## PH3 on clean NiAl(110), coverage 1.08 per nm², intact
RPBE results
remark: the same calculation in r2SCAN+rVV10 missed its lab check
binding energy to the surface (negative if bound): -0.50 eV

## SiCl3I–TiSi2(131) adsorption system (Strukturbericht C54 substrate, Si/Ti termination, Miller indices in the a < b < c setting)
r²SCAN+rVV10//rev-vdW-DF2 results
remark: the same calculation in rev-vdW-DF2 missed its lab check; an adsorbate has partly split; some starts fell apart, so it may be short-lived
ΔE_ads (negative for stable adsorption): -2.11 eV
formation energy ΔEf with respect to gaseous HCl, SiH4, HI and H2: -5.25 eV